Calculated properties

1. tetragonal CaRhSb2 (P4/nmm), (100) surface, t_film = 4.3 Å: PET-OMAD-S (machine-learned potential) γ_surf 0.72 J/m^2
2. trigonal Au2In6Sn (P-3m1), (10-10) surface, t_film = 4.0 Å: HSE06 (remark: doubtful: it includes the strain energy of another functional's geometry) γ_surf 0.63 J/m^2
3. cubic Rb2ZrBr6 (Fm-3m), (111) surface, t_film = 6.1 Å: r²SCAN+rVV10 γ_surf 0.14 J/m^2
4. tetragonal MgBeSe2 (I-42d), (110) surface, t_film = 6.0 Å: PBEsol γ_surf 0.54 J/m^2
5. orthorhombic CuSn2 (Pnma), (001) surface, t_film = 11.7 Å: PBEsol γ_surf 0.51 J/m^2
6. orthorhombic Ta5Pt (Cmmm), (010) surface, t_film = 6.7 Å: EAM (force field) γ_surf 2.10 J/m^2
7. orthorhombic Zr5In (Cmmm), (100) surface, t_film = 4.4 Å: MACE-MPA-0 (machine-learned potential) γ_surf 1.37 J/m^2
8. hexagonal Y3CuAl3Si2 (P-62m), (10-10) surface, t_film = 11.9 Å: HSE06 (remark: doubtful: it includes the strain energy of another functional's geometry) γ_surf 1.27 J/m^2